Compound  Symmetry  System  Functional  Result
ScIn2Al2N5  R3m  -  PET-OMAD-S (machine-learned potential)  atomic volume 13.2 A^3/atom
monoclinic BiS₂  C2/m  ε_[001] = -1.6%, uniaxial  rev-vdW-DF2  conduction-band effective mass 0.35 m0